Computed values

freestanding (101)-oriented tetragonal Hf0.5Zr0.5O2 (P42/nmc) thin film with a thickness of 6 cation layers, indexed on a 3.6 × 3.6 × 5.2 Å cell, Hf and Zr in alternate planes, bare, doped with 1 Ge for Hf per 45 Å² cell, dopants in the outermost cation layer / LDA on r2SCAN+rVV10 geometries (remark: the same calculation in r2SCAN+rVV10 missed its lab check) / segregation energy from the film's middle (negative if favorable): 0.037 eV per Ge
4H-carborundum, Fe-on-Si substitution (Fe(Si)), 4H polytype, charge -1, spin 5/2, on the hexagonal site of Si, about C3v symmetry, nucleus: Si with 4 C at 1.85 to 1.89 Å, 3.09 Å from the atom with the most spin, mean of 3 alike / DFT-HSE06 (remark: the isotropic part lacks core polarization) / ²⁹Si isotropic hyperfine coupling constant: -4.16 MHz / anisotropic ²⁹Si hyperfine constant b (A∥ = a + 2b): -0.59 MHz
non-crystalline Ga2O3, Ga atom (bonded to 4 O; 3.80 Å from the defect) at an O vacancy (charge 0; the missing O was bonded to 2 Ga; nearest metals Ga at 1.3 Å, Ga at 1.6 Å, Ga at 3.0 Å, Ga at 3.5 Å and Ga at 3.7 Å) / DFT-r2SCAN (remark: not checked against measurements; a learned potential made the glass; includes a lasting rearrangement of the glass; with the core hole its sign may differ) / ΔEB(Ga 1s, initial state) with respect to the pristine-film Ga average: 0.28 eV / initial-state ΔBE(Ga 1s) vs. the same atom without the defect: 0.17 eV
baddeleyite-type hafnium(IV) oxide, Mo interstitial (Mo(i)), net spin moment: 1 μB for charge +3, 2 μB for charge +2, metastable defect configuration for charge +2 / DFT-HSE06 / ε(+3/+2) − Ev: 3.18 eV / Ec − ε(+3/+2): 2.54 eV
gaseous pyrimidine / ωB97X-D3(BJ) / lowest net Hirshfeld charge on any CH fragment: 0.00 e / Hirshfeld charge of the most positive CH group: 0.17 e / Hirshfeld charge on each N atom: -0.20 e
breakdown of CHCHCCH already adsorbed on rhodium (211) into CHCHC* and CH* / optB88-vdW//rev-vdW-DF2 (remark: the same calculation in rev-vdW-DF2 missed its lab check) / energy barrier for the surface reaction from the adsorbed initial state: 0.62 eV
gaseous PH2Br, name: bromophosphine / CCSD(T)//ωB97X-D3(BJ) / vertical ionization potential: 10.00 eV
ZB Al0.67Sc0.33N:Mg,O (2.08% of cations replaced by Mg, 2.08% of anions by O), stress-free, Al31Sc16MgN47O SQS supercell, one configuration / DFT-PBEsol (remark: the same calculation in HSE06 missed its lab check) / theoretical Eg (counting any defect levels): 2.73 eV
wurtzite gallium mononitride in #186, Pb-on-Ga substitution (Pb(Ga)), spin state with total moment 1 μB for defect charge 0 and 0 μB for defect charge -1 / HISS / mass-weighted lattice relaxation ΔQ between the 0 and -1 charge states: 1.64 amu^½ Å / largest atomic displacement between the 0 and -1 charge states: 0.24 Å
dissociation of HfOF2⁻ into HfF2⁻ and O in the gas phase / ωB97M-V//ωB97X-D3(BJ) (remark: not checked against measurements) / fragmentation energy at 0 K: 7.79 eV
gas-phase dissociative electron attachment e⁻ + AlCl(OSiMe3) → AlCl⁻ + OSiMe3 / PBE0-D3(BJ)//ωB97X-D3(BJ) (remark: not checked against measurements) / thermochemical threshold at 0 K: 3.38 eV
germanium (space group Fd-3m) substitutionally doped with phosphorus to 3.4×10²⁰ atoms/cm³ (0.781 atomic percent), neutral dopants arranged periodically, fixed undoped r2SCAN cell, without spin-orbit interaction, Ec evaluated at L / LAK on r2SCAN geometries (remark: the same calculation in HSE06 missed its lab check; the sampled k-points may miss some valleys) / optical band gap widening (undoped host, same electron concentration, jellium background): 0.256 eV / electron optical effective mass (undoped host, same electron concentration, jellium background): 0.158 m0 / Drude plasma frequency of the pristine host with the same electron concentration and a uniform compensating background: 1.73 eV